{"formula": "GdAlTe2", "sg": "P1", "xc": "TPSSh", "net magnetization [μB/atom]": 1.75}
{"formula": "Re4CoNiSn6", "sg": "Immm", "xc": "DFT (LDA)", "electronic density of states near the Fermi level (within about 0.4 eV) [states/eV per atom]": 0.710}
{"formula": "MgLa2SiO6", "sg": "I4/m", "case": "biaxially strained by +2.4% in the (001) plane", "xc": "DFT (r2SCAN)", "remark": "without LO-TO splitting", "highest Γ-point phonon frequency [cm^-1]": 758}
{"formula": "KLiTlSb", "sg": "R3m", "xc": "WC", "remark": "doubtful: the gap is so narrow that the bands may be inverted", "electron effective mass [m_0]": 0.27}
{"formula": "K4AgCl5", "sg": "R-3m", "xc": "PBEsol+D3", "mean atomic volume [A^3/atom]": 27.2}
{"formula": "Ru3As7P5", "sg": "P1", "case": "+1% uniaxial strain along [010]", "xc": "DFT-PBEsol", "remark": "without LO-TO splitting", "highest Γ-point phonon frequency [cm^-1]": 422}
{"formula": "SnGe2Pb2", "sg": "Cm", "xc": "PET-MAD-S 1.6 (machine-learned potential)", "G_Hill [GPa]": 18.74, "VRH Young's modulus [GPa]": 49.23, "polycrystalline Poisson's ratio ν (Hill average)": 0.314, "vL (polycrystal) [km s⁻¹]": 3.144, "shear sound speed (polycrystalline) [km s⁻¹]": 1.638, "Debye characteristic temperature from elastic data [K]": 171.4}
{"formula": "SrRuGa", "sg": "P4/nmm", "xc": "DFT (r2SCAN)", "mean atomic volume [A^3/atom]": 23.8}
{"formula": "Sr3CaAg6In2", "sg": "Pm", "xc": "PET-OMat-S (machine-learned potential)", "K0 [GPa]": 39}
{"formula": "Ta3Mo3Pt2", "sg": "R32", "xc": "DFT-PBEsol", "cell length a [Å]": 7.127, "c lattice constant [Å]": 8.771, "D_calc [g/cm3]": 15.76, "mean NN distance [Å]": 2.591}
{"formula": "SnGeSi4", "sg": "P3m1", "xc": "GFN1-xTB (tight binding)", "lowest zone-centre optic mode frequency (negative when imaginary) [cm^-1]": 28.29}
{"formula": "B2 NiMn", "sg": "Pm-3m", "case": "+1.5% strain applied along the [111] axis", "xc": "DFT-PBEsol", "lowest zone-centre optic mode frequency (negative when imaginary) [cm^-1]": 244.4}
{"formula": "Ga4BAs5", "sg": "R3m", "xc": "DFT-PBEsol", "enthalpy of formation [eV/atom]": -0.14}
{"formula": "Rb2K2Na4SeS3", "sg": "I4mm", "xc": "SevenNet-0 (machine-learned potential)", "shear sound speed (polycrystalline) [km s⁻¹]": 2.038, "Debye characteristic temperature from elastic data [K]": 221.0}
{"formula": "InGa3Al2As6", "sg": "P3m1", "xc": "OFR2", "enthalpy of formation [eV/atom]": -0.40}
{"formula": "LiAg3TiSeS3", "sg": "R3m", "xc": "DD-RSH-CAM", "calculated band-gap energy [eV]": 3.02}
{"formula": "TaNi2Al3", "sg": "P4/mmm", "xc": "PET-OMat-S (machine-learned potential)", "mean atomic volume [A^3/atom]": 13.6}
{"formula": "V2TiWS8", "sg": "Pmm2", "xc": "r²SCAN+D3(BJ)", "net magnetization [μB/atom]": 0.14}
{"formula": "LuBiO2S", "sg": "P3m1", "xc": "DFT-PBEsol", "mean atomic volume [A^3/atom]": 16.6}
{"formula": "Hg3ZnSe4", "sg": "I-42m", "xc": "DFT (r2SCAN)", "enthalpy of formation [eV/atom]": -0.40}
{"formula": "Fe2Pd3Cu", "sg": "P4/mmm", "xc": "DFT (r2SCAN)", "remark": "without LO-TO splitting", "highest Γ-point phonon frequency [cm^-1]": 249}
{"formula": "In2BP3", "sg": "I-4m2", "case": "-2.4% biaxial strain in the (001) plane", "xc": "DFT-PBEsol", "remark": "doubtful: the gap is so narrow that the bands may be crossed or inverted", "calculated band-gap energy [eV]": 0.14}
{"formula": "Nb2Ti2CN3", "sg": "P2/m", "xc": "DFT (r2SCAN)", "mean atomic volume [A^3/atom]": 10.3}
{"formula": "CaCuZn", "sg": "Imma", "xc": "DFT (LDA)", "enthalpy of formation [eV/atom]": -0.18}